First-principles data

| Compound | Symmetry | Case | Theory | Result |
|---|---|---|---|---|
| rhombohedral Ta3V6Hg2B16(0001) | R-3m, no. 166 | - | the study of adsorption in HSE06 (starting from r2SCAN's structures) | O adsorption energy (HSE06) 2.58 eV |
| cubic Ca7PbO8 | Fm-3m, no. 225 | - | r2SCAN meta-GGA | B0 114 GPa |
| monoclinic CuB2C8N8 | C2/m, no. 12 | - | r2SCAN+rVV10 | calculated density 1.74 g/cm³; energy above the convex hull of competing phases 633 meV per atom; cohesive energy of the solid 5.82 eV per atom |
| monoclinic CuZn2GaTe4(010) | Pc, no. 7 | - | r2SCAN meta-GGA | IP 4.97 eV |
| Ni12Ge12H | Amm2 | no spin | r2SCAN meta-GGA | enthalpy of formation -0.20 eV per atom |
| trigonal Y6PtCu23Zn6 | P3m1, no. 156 | - | GGA-PBEsol | magnetic moment 0.00 μB/atom |
| tetragonal Ni2InSi2 | I4/mmm, no. 139 | - | r2SCAN meta-GGA | calculated density 6.52 g/cm³; energy above the convex hull of competing phases 249 meV per atom; cohesive energy of the solid 4.34 eV per atom; DOS(EF) 0.45 per eV per atom |
| tetragonal Si35C37 | P-42m, no. 111 | - | HSE06 hybrid DFT | enthalpy of formation -0.22 eV per atom |